Calculated properties

[PBEsol] Al4As3Ga4P5 [Pmm2], neutral interstitial As (As_i), 32-atom cell (remark: doubtful: the cell, or its vacuum, may be too small for this result): calculated occupied-unoccupied gap = 0.000 eV
[PBEsol] In4Al3P7 [R3m], neutral Al vacancy (site 2 of 3), 42-atom cell (remark: doubtful: the moment doesn't fit the electron count, so bands are partly filled on this k-mesh): calculated occupied-unoccupied gap = 0.000 eV